r2SCAN+rVV10 predicts that CsO4Tl2V [P21/m, no. 11] has a total magnetic moment per atom of 0.00 Bohr magnetons per atom.
DFT-r2SCAN predicts that LiPt2Ga4 [P4/mmm] has a density of 10.29 g/cm3, a ΔE vs. competing phases of 5 meV atom⁻¹, a cohesive energy of 4.13 eV atom⁻¹ and a N(EF) of 0.32 per eV per atom.
DFT-r2SCAN predicts that AlI3O9 [P63, no. 173] has a r2SCAN electronic dielectric constant of 3.77.
GW (G0W0 from r2SCAN) gives AlF6K2Na [Fm-3m, no. 225] (start: r²SCAN) a computed E_gap of 12.35 eV.
r2SCAN+rVV10 gives MgP2Sr2 [P21/c, no. 14] a density of 3.32 g/cm3, a ΔE vs. competing phases of 25 meV atom⁻¹ and a cohesive energy of 3.77 eV atom⁻¹.
r2SCAN+rVV10 gives CuHgSeCl [Pbam] a density of 6.73 g/cm3, a ΔE vs. competing phases of 10 meV atom⁻¹ and a cohesive energy of 2.70 eV atom⁻¹. When CuHgSeCl (orthorhombic) is measured, the density is 6.67 g/cm³ (X-ray density from lattice parameters, X-ray diffraction).
DFT-PBE gives B2Co2Gd [I4/mmm, no. 139] a density of 8.13 g/cm3, a ΔE vs. competing phases of -60 meV atom⁻¹, a cohesive energy of 5.79 eV atom⁻¹ and a N(EF) of 0.30 per eV per atom.
r2SCAN+rVV10 gives KNi4Se4 [Cmmm, no. 65] a mean atomic volume of 21.5 Å³ per atom.